First-principles data

Crystal  System  Method  Remark  Result
stepped H-covered Si(001)-(2×1) with SB steps of the rebonded type  reaction SiH4(g) + H* → SiH3* + H2(g) (exchange with a surface group; the molecule's Si atom gives one of its own H atoms to the leaving group, and takes the surface's) at a surface Si atom that is rebonded to a step, in-plane supercell area 4.73 nm²  ωB97M-V//r2SCAN+rVV10  not checked against measurements  reactant adsorption energy (negative if bound) -0.27 eV; E(separated products) − E(separated reactants) -0.08 eV; energy change from separated reactants to products still adsorbed on the surface -0.15 eV; desorption energy of the gaseous product 0.07 eV
α-cristobalite SiO2(101) with 4.9 single silanols per nm²  etch step (*O)SiF3 + H2(g) → *OH + SiHF3(g) (H2 breaking the last Si-O back bond; once the site has reacted with 2 HF), 1.63 nm² cell  HSE06-D3(BJ)//r2SCAN+rVV10 with a ωB97M-V cluster correction  not checked against measurements  E_ads of the reactant (negative if bound) -0.08 eV; net energy change from isolated reactants to isolated products 1.20 eV; relative energy of the adsorbed product state (separated reactants = 0) 0.94 eV; desorption energy of the gas-phase product 0.25 eV